Computed values

r²SCAN+rVV10 predicts that the reaction Mg(C5H5)2(g) + H* → MgC5H5* + C5H6(g) (exchange with a surface group; the molecule's C atom bonds to the surface group's H atom, and the rest of the molecule stays on the surface) at a surface P atom on H-covered GaP(001)-2×2 (1 H/dimer, cell area 1.18 nm²) has a TS bond length r(Mg–C), longest of 5 bonds broken in the reaction of 3.27 angstrom and a lower bound on the imaginary mode frequency at the first-order saddle point of 661 cm⁻¹.